compound; system; theory; remark; result
bare m-HfO2(-111) surface; Si atom (bonded to 3 C and Cl) of intact adsorbed SiMe3Cl, coverage 0.76 × 10¹⁴ cm⁻²; r²SCAN on r²SCAN+rVV10 geometries; at best metastable, as a reacted form is lower; "Bader charge on Si in the ground state 2.79 e; Bader atomic charge q(Si) in the core-hole final state, hole charge counted 1.87 e; Bader electron gain ΔN of the adsorbate in response to core ionization (overestimates the transferred charge) 0.12"
Si(100)-(2×1) slab with one OH at the same end of every dimer in a row and one H at the opposite end; "surface Si atom (bonded to O and 2 Si, and to O of the adsorbate; 1.4 Å below the adsorbate-free surface's top heavy atom) beside reacted HCOOH (inserted into a surface Si-Si bond), coverage 0.85 × 10¹⁴ cm⁻²"; r²SCAN on r²SCAN+rVV10 geometries; other products may be lower; "Bader charge on Si in the ground state 1.62 e; Bader atomic charge q(Si) in the core-hole final state, hole charge counted 0.86 e"